We ran a mean-field microkinetic model on r²SCAN+rVV10//rev-vdW-DF2 (worse than guessing on published processes) on thermal ALD of W on W(110) from WH2Cp2, then H2 (doses: 10 Pa for 2 s then 100 Pa for 10 s, with 5 s purges) (remark: this model missed its lab check; the precursor already loosens a ligand as it lands; the model has no sink for the precursor's carbon, so any that stays limits growth; no growth of W, with solid WC favoured; that may be false, as this functional puts deposition too far uphill) and found that its net W deposition per ALD cycle at 300 °C is 0.00 atoms/nm² and its net W deposition per ALD cycle at 400 °C is 0.00 atoms/nm².